## KAcCr2O8 in P-3m1
DFT-r2SCAN results
electron density-of-states effective mass: 8.3 m0
conduction band effective density of states N_c at 300 K: 6e+20 cm⁻³
energy distance from the lowest conduction band to the next: 0.00 eV
effective mass of holes: 4.6 m0
density of states effective mass of holes: 12 m0
N_V (300 K): 1.1e+21 cm⁻³

## triclinic Sr3PaV2O9 in P1, no. 1
r2SCAN+U results
electron density-of-states effective mass: 7.3 m0
conduction band effective density of states N_c at 300 K: 5e+20 cm⁻³
energy distance to the next-lowest conduction band with the same spin orientation: 0.00 eV
energy offset to the CBM of the other spin channel: 0.73 eV
effective mass of holes: 2.9 m0
density of states effective mass of holes: 4.9 m0

## monoclinic La2PdInO6 in P21/c, no. 14
DFT-r2SCAN results
electron density-of-states effective mass: 1.8 m0
conduction band effective density of states N_c at 300 K: 5.9e+19 cm⁻³
energy distance to the next-lowest conduction band with the same spin orientation: 0.32 eV
effective mass of holes: 11 m0
density of states effective mass of holes: 13 m0
N_V (300 K): 1.2e+21 cm⁻³

## cubic calcium nitride fluoride (Ca2NF) in Fd-3m, no. 227
DFT-r2SCAN results
electron density-of-states effective mass: 0.49 m0
conduction band effective density of states N_c at 300 K: 8.7e+18 cm⁻³
energy distance from the lowest conduction band to the next: 0.44 eV
effective mass of holes: 6.4 m0
density of states effective mass of holes: 24 m0
N_V (300 K): 3e+21 cm⁻³

## C34H30N4O12 in P-1
r2SCAN+rVV10 results
electron density-of-states effective mass: 7.7 m0
conduction band effective density of states N_c at 300 K: 5.3e+20 cm⁻³
energy distance from the lowest conduction band to the next: 0.38 eV
effective mass of holes: 10 m0
density of states effective mass of holes: 8.4 m0
N_V (300 K): 6.1e+20 cm⁻³

## monoclinic LiHfF5 in C2/c, no. 15
DFT-r2SCAN results
electron density-of-states effective mass: 14 m0
conduction band effective density of states N_c at 300 K: 1.3e+21 cm⁻³
energy distance from the lowest conduction band to the next: 0.04 eV
effective mass of holes: 14 m0
density of states effective mass of holes: 12 m0
N_V (300 K): 1e+21 cm⁻³

## tetragonal K2MgH4 in I4/mmm, no. 139
DFT-r2SCAN results
electron density-of-states effective mass: 1.2 m0
conduction band effective density of states N_c at 300 K: 3.3e+19 cm⁻³
energy distance from the lowest conduction band to the next: 1.38 eV
effective mass of holes: 1.5 m0
density of states effective mass of holes: 4.2 m0
N_V (300 K): 2.1e+20 cm⁻³

## orthorhombic Rb2GaBS4 in Fddd, no. 70
r2SCAN+rVV10 results
electron density-of-states effective mass: 1.3 m0
conduction band effective density of states N_c at 300 K: 3.8e+19 cm⁻³
energy distance from the lowest conduction band to the next: 0.09 eV
effective mass of holes: 2.2 m0
density of states effective mass of holes: 2.9 m0
N_V (300 K): 1.2e+20 cm⁻³

## monoclinic Rb3Sr2PaO6 in C2/m, no. 12
DFT-r2SCAN results
electron density-of-states effective mass: 13 m0
conduction band effective density of states N_c at 300 K: 1.1e+21 cm⁻³
energy distance from the lowest conduction band to the next: 0.40 eV
effective mass of holes: 4.1 m0
density of states effective mass of holes: 8.3 m0
N_V (300 K): 6e+20 cm⁻³

## tetragonal CsNa2SbS4 in I-42m, no. 121
r2SCAN+rVV10 results
electron density-of-states effective mass: 1.0 m0
conduction band effective density of states N_c at 300 K: 2.7e+19 cm⁻³
energy distance from the lowest conduction band to the next: 1.83 eV
effective mass of holes: 3.3 m0
density of states effective mass of holes: 6.5 m0
N_V (300 K): 4.2e+20 cm⁻³

## monoclinic Li4InTaO6 in C2, no. 5
DFT-r2SCAN results
electron density-of-states effective mass: 1.3 m0
conduction band effective density of states N_c at 300 K: 3.6e+19 cm⁻³
energy distance from the lowest conduction band to the next: 0.78 eV
effective mass of holes: 2.4 m0
density of states effective mass of holes: 5.4 m0
N_V (300 K): 3.1e+20 cm⁻³

## Ca3C3Se in P-6m2
DFT-r2SCAN results
electron density-of-states effective mass: 3.9 m0
conduction band effective density of states N_c at 300 K: 2e+20 cm⁻³
energy distance from the lowest conduction band to the next: 0.83 eV
effective mass of holes: 0.84 m0
density of states effective mass of holes: 1.3 m0
N_V (300 K): 3.5e+19 cm⁻³